{"formula": "Ba3YMo2O9", "sg": "Cm", "xc": "r2SCAN+U shifted to the HSE06 gap", "refractive index at 589 nm (along b)": 1.79, "refractive index at 589 nm (at 35° from a)": 1.65, "refractive index at 589 nm (at 36° from c)": 1.60}
{"formula": "ZrCu2TeS2", "sg": "C2/m", "xc": "DFT (r2SCAN)", "computed least direct gap with spin-orbit coupling [eV]": 0.50}
{"formula": "CeBaK2S4", "sg": "Imma", "xc": "r2SCAN+rVV10", "electron density of states mass [m_e]": 26, "effective density of conduction states at 300 K [per cm³]": 3.3e+21, "distance to the next conduction band [eV]": 0.00, "hole mass [m_e]": 1.3, "hole density of states mass [m_e]": 1.1, "effective density of valence states at 300 K [per cm³]": 3.1e+19}
{"formula": "CrCd2LiF8", "sg": "Cmmm", "xc": "hybrid DFT (HSE06)", "computed least direct gap [eV]": 5.33}
{"formula": "WTi", "sg": "P21/m", "xc": "DFT (r2SCAN)", "unscreened plasma energy of free electrons [eV]": 5.23, "least unscreened plasma energy over polarisations [eV]": 4.99, "lowest plasmon [eV]": 10.15, "sunlight absorbed by an opaque piece [%]": 38, "daylight through a 10 nm film [%]": 23, "width of hyperbolic range [eV]": 0.00}
{"formula": "PbCs2ICl3", "sg": "I4mm", "xc": "r2SCAN+rVV10", "hole mass (in the ab plane) [m_e]": 0.31}
{"formula": "La5Si3P", "sg": "P63/mcm", "xc": "DFT (r2SCAN)", "resistivity times mean free path along worst axis [×10⁻¹⁶ Ω m²]": 794}
{"formula": "C8H8INO", "sg": "P21/c", "xc": "r2SCAN+rVV10", "energy above hull [meV/atom]": 220, "cohesive energy [eV/atom]": 4.85, "density [g/cm³]": 2.06, "formation energy with spin-orbit coupling [eV/atom]": -0.139}